Computed values

With r²SCAN+U, we obtain for Lu2O3 (#167) (without spin polarization) a formation energy from the elements of -3.90 eV atom⁻¹. When Lu2O3 (C-type, Ia-3) is measured, the formation enthalpy is -1878 kJ/mol.